DFT results

According to PBE0@PBE, a sheet of BiSb3S6 has a computed minimum vertical band gap of 2.966 eV.